Calculations on NaLiNi2O4 [C2/m] (+2% biaxial strain in the (001) plane) with PET-OMat-S (machine-learned potential) yield an elastic strain energy of 5.578 meV/atom and an average in-plane normal stress (+ tensile, − compressive) of 4.544 GPa.

With PBEsol, we obtain for cubic NaH [Fm-3m] an average high-frequency dielectric constant of 3.251, a long-wavelength refractive index n∞ averaged over polarisation directions of 1.803 and a double refraction (ne − no) of 0.000. In the lab, it shows a refractive index of 1.47 (at 589 nm, 298 K).

With LAK, we obtain for rock-salt TiN [Fm-3m] (biaxial ε∥ = +3%, (110) plane) a calculated band gap of 0.00 eV. Experiment gives unstrained TiN (rock-salt (B1), Fm-3m) a band gap of 0 eV (a metal, no gap).

Calculations on cubic KNaGeF6 [F-43m] with PET-MAD-S 1.6+D3(BJ) (machine-learned potential) yield a G_VRH of 22.90 GPa, an E_Hill of 58.14 GPa, a single-crystal elastic constant C11 of 88.87 GPa, a single-crystal elastic constant C12 of 18.62 GPa, a single-crystal elastic constant C44 of 17.08 GPa and a polycrystalline Poisson's ratio ν (Hill average) of 0.270.